Calculated properties

We ran r2SCAN+rVV10 on one HF molecule in low-density a-SiO$_{2}$ (at one cell's bottleneck, in a ring of 13 Si and 13 O atoms, centred 2.92 Å from the nearest atom of the undisturbed glass, closest contact H to O 2.60 Å, at the transition state) (remark: the glass is a bond-switching model; a lower path may be missing) and found that its highest harmonic frequency from the guest-only partial Hessian is 4050 cm^-1, its 2nd highest harmonic frequency of the guest (host atoms fixed) is 230 cm^-1, its guest harm. vib. freq. (3rd highest, glass fixed) is 100 cm^-1, its 4th highest harmonic eigenfrequency of the guest with the glass immobilised is 70 cm^-1 and its 5th highest harmonic eigenfrequency of the guest with the glass immobilised is 50 cm^-1.